Calculated properties

Ta₂NbO₈ [P2] by r²SCAN -> V_avg (vs. Li, lower cutoff 0.05 V) 0.99 V, gravimetric Li capacity (0.05 V lower cut-off) 736 mAh/g, ΔV/V (Li half-cell, discharged to 0.05 V) 68 %
YCuS2 [P3m1] by r²SCAN -> V_avg (vs. Li, lower cutoff 0.05 V) 0.78 V, gravimetric Li capacity (0.05 V lower cut-off) 495 mAh/g, ΔV/V (Li half-cell, discharged to 0.05 V) 66 %
Nb₂WO₈ [Cm] by r²SCAN -> V_avg (vs. Li, lower cutoff 0.05 V) 1.14 V, gravimetric Li capacity (0.05 V lower cut-off) 862 mAh/g, ΔV/V (Li half-cell, discharged to 0.05 V) 58 %
Sc₂CrS₄ [I4₁/amd] by r²SCAN -> V_avg (vs. Li, lower cutoff 0.05 V) 0.67 V, gravimetric Li capacity (0.05 V lower cut-off) 794 mAh/g, ΔV/V (Li half-cell, discharged to 0.05 V) 71 %
NiMn2S4 [Fd-3m] by r²SCAN -> V_avg (vs. Li, lower cutoff 0.05 V) 1.62 V, gravimetric Li capacity (0.05 V lower cut-off) 722 mAh/g, ΔV/V (Li half-cell, discharged to 0.05 V) 90 %
LaCuS₂ [P3m1] by r²SCAN -> V_avg (vs. Li, lower cutoff 0.05 V) 1.10 V, gravimetric Li capacity (0.05 V lower cut-off) 246 mAh/g, ΔV/V (Li half-cell, discharged to 0.05 V) 26 %